- h-tungsten(VI) oxide (space group P6/mmm), +2.25% shear strain between [1-100] and [0001]: r²SCAN (remark: doubtful) harmonic average of the effective mass of holes over crystal directions 1.838 m_e
- W (space group Pm-3n), -1.5% uniaxial strain along [110], other dimensions held: r²SCAN (remark: doubtful) near-Fermi-level density of states (DOS, window half-width ≈ 0.2 eV) 0.325 states/eV per atom
- TaZn2 (space group Fd-3m): LDA (VWN) near-Fermi-level density of states (DOS, window half-width ≈ 0.2 eV) 0.405 states/eV per atom
- Rb3KZn2Pb2 (space group Pm), -0.75% biaxial strain in the (001) plane: GGA-PBEsol total energy per atom referenced to zero strain 0.205 meV per atom, mean in-plane stress σ_∥ (positive = tensile) -0.088 GPa
- μ-W6Fe7: r²SCAN calculated band gap 0.00 eV
- Co3Ni4 (space group C2/m): LDA net magnetic moment μ 1.05 μ_B/atom
- Cu2HgSiS4 (space group I-42m): GGA-PBEsol C13 70.96 GPa, C33 104.5 GPa, C44 39.40 GPa, Poisson's ratio ν_H in the Hill approximation 0.340, aggregate compressional wave velocity V_P 4.837 km/s, speed of sound (shear waves, polycrystal) 2.379 km/s
- MgSc2Co (space group P4/mmm): HSE average volume per atom 20.2 Å^3/atom
- LuInSn2 (space group P4/nmm), +4.5% shear strain between [110] and [001]: r²SCAN near-Fermi-level density of states (DOS, window half-width ≈ 0.2 eV) 0.433 states/eV per atom, total energy per atom referenced to zero strain 2.199 meV per atom, σ_shear 0.307 GPa
- NaLaNb2O6 (space group P4/mmm): MACE-MPA-0 (machine-learned potential) lowest zone-centre optic mode frequency (negative when imaginary) -104.7 cm^-1
- C22Br14 (space group C2/m): rVV10 average volume per atom 19.7 Å^3/atom
- Ca2PdAu3Cd2 (space group P3m1): r²SCAN mass density 9.618 g/cc, ⟨d_NN⟩ 2.870 Å, unit cell dimension a 4.695 Å, length of lattice vector c 9.065 Å, mean Cd-site bond distance (CN = 6) 2.832 Å
- Tl2Ga2S3Se (space group R3m): HSE06+D3(BJ) E_form -0.45 eV per atom
- CoAg5 (space group Cmmm): GGA-PBEsol (remark: not the ground state; without LO-TO splitting) highest optical phonon frequency at Γ 191 cm^-1
- TiMo3Se7Te (space group P3m1): rev-vdW-DF2 near-Fermi-level density of states (DOS, window half-width ≈ 0.4 eV) 0.235 states/eV per atom
- PbRuO3 (space group Pnma), at 8 GPa: HSE net magnetic moment μ 0.39 μ_B/atom